Simulation summary

We ran rVV10 on tetragonal Se2 V3 (I4/mmm, #139) and found that its elastic constant C33 is 68.31 GPa, its elastic constant C44 is 9.05 GPa and its Poisson's ratio (Hill average) is 0.290.
When K5PS (P4/mmm) is calculated with SOGGA, the elastic constant C33 is 27.48 GPa, the elastic constant C44 is 14.37 GPa, the Poisson's ratio (Hill average) is 0.242, the longitudinal speed of sound in a polycrystal is 4.159 km/s, the transverse speed of sound in a polycrystal is 2.426 km/s and the elastic Debye temperature is 254.2 K.
When trigonal As2 In3 S1 (P-3m1, #164) is calculated with r2SCAN meta-GGA, the elastic constant C33 is 121.4 GPa, the elastic constant C44 is 37.27 GPa, the Poisson's ratio (Hill average) is 0.276, the longitudinal speed of sound in a polycrystal is 4.352 km/s, the transverse speed of sound in a polycrystal is 2.420 km/s and the elastic Debye temperature is 283.9 K.
We ran HSE06 hybrid DFT on tetragonal As2 Si2 Ta1 V1 (P4mm, #99) and found that its elastic constant C33 is 381.0 GPa, its elastic constant C44 is 97.31 GPa, its Poisson's ratio (Hill average) is 0.217, its longitudinal speed of sound in a polycrystal is 6.397 km/s, its transverse speed of sound in a polycrystal is 3.847 km/s and its elastic Debye temperature is 514.1 K.
When tetragonal Ge1 P1 Rh2 Sr1 (I4mm, #107) is calculated with DFT (PBEsol), the elastic constant C33 is 78.51 GPa, the elastic constant C44 is 69.78 GPa, the Drude plasma energy (mean over directions) is 3.779 eV, the Drude plasma energy (in the basal plane) is 3.393 eV, the Drude plasma energy (along c) is 4.452 eV and the resistivity times mean free path, ρλ (mean over directions) is 16.98 10⁻¹⁶ Ω m².
When trigonal Mo2 S5 Se1 Ti1 (P3m1, #156) is calculated with rVV10, the elastic constant C33 is 51.78 GPa, the elastic constant C44 is 12.28 GPa and the Poisson's ratio (Hill average) is 0.263.
We ran DFT (PBEsol) on PbSc2HfO6 (R3) and found that its elastic constant C33 is 200.0 GPa, its elastic constant C44 is 57.69 GPa, its Poisson's ratio (Hill average) is 0.318, its longitudinal speed of sound in a polycrystal is 5.640 km/s, its transverse speed of sound in a polycrystal is 2.911 km/s and its elastic Debye temperature is 414.4 K.
We ran DFT (PBEsol) on trigonal N2 Ta3 Ti1 (P3m1, #156) and found that its elastic constant C33 is 447.4 GPa, its elastic constant C44 is 120.5 GPa, its Drude plasma energy (mean over directions) is 5.213 eV, its Drude plasma energy (in the basal plane) is 4.857 eV, its Drude plasma energy (along c) is 5.859 eV and its resistivity times mean free path, ρλ (mean over directions) is 10.82 10⁻¹⁶ Ω m².
When Cu2CdSiSe4 (I-42m) is calculated with LC-ωPBE, the elastic constant C33 is 92.21 GPa, the elastic constant C44 is 39.29 GPa, the Poisson's ratio (Hill average) is 0.325, the longitudinal speed of sound in a polycrystal is 4.531 km/s, the transverse speed of sound in a polycrystal is 2.308 km/s and the elastic Debye temperature is 275.8 K.
When Hf2InGa (P4/mmm) is calculated with DFT (PBEsol), the elastic constant C33 is 182.6 GPa, the elastic constant C44 is 80.54 GPa, the Poisson's ratio (Hill average) is 0.288, the longitudinal speed of sound in a polycrystal is 4.031 km/s, the transverse speed of sound in a polycrystal is 2.201 km/s and the elastic Debye temperature is 272.8 K.
When tetragonal Nb1 Pt4 (I4/m, #87) is calculated with HISS, the elastic constant C33 is 387.8 GPa, the elastic constant C44 is 123.3 GPa, the Poisson's ratio (Hill average) is 0.351, the longitudinal speed of sound in a polycrystal is 4.646 km/s, the transverse speed of sound in a polycrystal is 2.228 km/s and the elastic Debye temperature is 300.3 K.
When trigonal Mo3 N4 Ta1 (P-3m1, #164) is calculated with HSE06 hybrid DFT, the elastic constant C33 is 824.5 GPa, the elastic constant C44 is 259.7 GPa, the Poisson's ratio (Hill average) is 0.236, the longitudinal speed of sound in a polycrystal is 8.109 km/s, the transverse speed of sound in a polycrystal is 4.764 km/s and the elastic Debye temperature is 730.4 K.
When tetragonal Hf1 Zn1 Zr4 (P4/mmm, #123) is calculated with DFT (PBEsol), the elastic constant C33 is 128.2 GPa, the elastic constant C44 is 47.68 GPa, the Drude plasma energy (mean over directions) is 4.000 eV, the Drude plasma energy (in the basal plane) is 4.411 eV, the Drude plasma energy (along c) is 3.014 eV and the resistivity times mean free path, ρλ (mean over directions) is 11.23 10⁻¹⁶ Ω m².
When hexagonal Ga1 S1 Se1 Tl1 (P6_3mc, #186) is calculated with HSE06+D3(BJ), the elastic constant C33 is 50.05 GPa, the elastic constant C44 is 13.49 GPa and the Poisson's ratio (Hill average) is 0.259.
We ran DFT (PBEsol) on trigonal F1 Li2 O2 Rh1 (P-3m1, #164) and found that its elastic constant C33 is 145.8 GPa, its elastic constant C44 is 37.88 GPa, its Poisson's ratio (Hill average) is 0.305, its longitudinal speed of sound in a polycrystal is 5.709 km/s, its transverse speed of sound in a polycrystal is 3.025 km/s and its elastic Debye temperature is 482.7 K.
When trigonal ordered Sn0.5Ge0.5Pb2 (P3m1, #156) is calculated with r2SCAN meta-GGA, the elastic constant C33 is 54.43 GPa, the elastic constant C44 is 10.43 GPa, the Poisson's ratio (Hill average) is 0.349, the longitudinal speed of sound in a polycrystal is 2.574 km/s, the transverse speed of sound in a polycrystal is 1.238 km/s and the elastic Debye temperature is 123.9 K.
We ran DFT (PBEsol) on trigonal Mg1 Pt2 Si2 Y1 (P-3m1, #164) and found that its elastic constant C33 is 147.0 GPa, its elastic constant C44 is 46.28 GPa, its Drude plasma energy (mean over directions) is 5.429 eV, its Drude plasma energy (in the basal plane) is 6.031 eV, its Drude plasma energy (along c) is 3.961 eV and its resistivity times mean free path, ρλ (mean over directions) is 12.02 10⁻¹⁶ Ω m².
When W5Cr (P4/mmm) is calculated with HISS, the elastic constant C33 is 607.4 GPa, the elastic constant C44 is 155.9 GPa, the Poisson's ratio (Hill average) is 0.278, the longitudinal speed of sound in a polycrystal is 5.646 km/s, the transverse speed of sound in a polycrystal is 3.129 km/s and the elastic Debye temperature is 420.4 K.
We ran DFT (PBEsol) on ZrTiSi (I4/mmm) and found that its elastic constant C33 is 302.5 GPa, its elastic constant C44 is 90.11 GPa, its Drude plasma energy (in the basal plane) is 3.963 eV, its resistivity times mean free path, ρλ (mean over directions) is 11.14 10⁻¹⁶ Ω m², its resistivity times mean free path, ρλ (in the basal plane) is 11.20 10⁻¹⁶ Ω m² and its resistivity times mean free path, ρλ (along c) is 11.03 10⁻¹⁶ Ω m².
We ran HSE06 hybrid DFT on tetragonal Co1 Nb1 Si2 (P4/nmm, #129) and found that its elastic constant C33 is 306.8 GPa, its elastic constant C44 is 164.6 GPa, its Poisson's ratio (Hill average) is 0.210, its longitudinal speed of sound in a polycrystal is 7.744 km/s, its transverse speed of sound in a polycrystal is 4.693 km/s and its elastic Debye temperature is 649.3 K.
When tetragonal C1 Hf1 N1 Nb1 (I-4m2, #119) is calculated with DFT (PBEsol), the elastic constant C33 is 580.0 GPa, the elastic constant C44 is 157.3 GPa, the Poisson's ratio (Hill average) is 0.222, the longitudinal speed of sound in a polycrystal is 7.057 km/s, the transverse speed of sound in a polycrystal is 4.218 km/s and the elastic Debye temperature is 619.1 K.
We ran rVV10 on trigonal ordered TaSnS3.5Se0.5 (P3m1, #156) and found that its elastic constant C33 is 42.08 GPa, its elastic constant C44 is 11.19 GPa and its Poisson's ratio (Hill average) is 0.256.
We ran DFT-LDA on tetragonal Br6 In2 Se1 (I4/m, #87) and found that its elastic constant C33 is 40.18 GPa, its elastic constant C44 is 5.64 GPa, its highest zone-centre vibration of the computed cell is 220.7 cm⁻¹, its Poisson's ratio (Hill average) is 0.379, its longitudinal speed of sound in a polycrystal is 2.647 km/s and its transverse speed of sound in a polycrystal is 1.171 km/s.
We ran DFT (PBEsol) on tetragonal O1 P1 Ti1 Y1 (P4/nmm, #129) and found that its elastic constant C33 is 143.2 GPa, its elastic constant C44 is 37.77 GPa, its Poisson's ratio (Hill average) is 0.294, its longitudinal speed of sound in a polycrystal is 5.859 km/s, its transverse speed of sound in a polycrystal is 3.162 km/s and its elastic Debye temperature is 415.5 K.